First-principles data

Calculations on Cd-doped Ge (Fd-3m, 6.8×10²⁰ cm⁻³, 1.56 at.% substitutional Cd) (periodic array of neutral dopants, at the undoped r2SCAN lattice, no spin-orbit coupling, conduction band edge taken at L) with LAK on r2SCAN geometries (remark: not checked against measurements; the band is ill-defined at some k-points) yield an unfolded spectral weight at the Fermi wave vector kF of 54 %, a Cd band character at EF of 10 % and a Fermi-surface band character from the original atom on the dopant site, before substitution of 1.6 %.